DFT results

bare TaN(100) (cubic, distorted), reaction Ru(dmbd)(CO)3 → RuC9H10O3* (in which its C bonds to the surface's N; Ru(dmbd)(CO)3 = tricarbonyl(2,3-dimethylbutadiene)ruthenium), 1.54 nm² surface unit cell by r2SCAN+rVV10 (remark: a structure isn't fully relaxed; the ideal slab's distortion is peculiar to this cell) → C–N separation at the saddle point for the bond that forms 1.87 Å, lower bound on ν_imag of the transition state 376 cm^-1